Calculated properties

transition-state theory on optB88-vdW//r²SCAN+rVV10 gives the reaction O-H* + Ru(acac)3 → O-Ru(acac)2* + Hacac (Ru(acac)3 = tris(acetylacetonato)ruthenium) at a full inhibitor layer of acetic acid (bound by AcOH + OH* → C2H3O2* + H2O; 3.4 per nm²), less one molecule per cell, on amorphous SiO<sub>2</sub> with 4.1 OH/nm² (1.45 nm² surface unit cell, gas-phase pressure of 10 Pa) (remark: not checked against measurements; crowded by its periodic images; from a constrained structure, not a true saddle; one patch of a glass that a learned potential made; the slab has a lower form; the top may be a constrained point on the way into the layer; with estimated vibrations) a Arrhenius activation energy of the reaction from the adsorbed state (250 °C) of 1.75 eV and a log10 of the rate constant of the reaction from the adsorbed state in s⁻¹ (250 °C) of -6.4.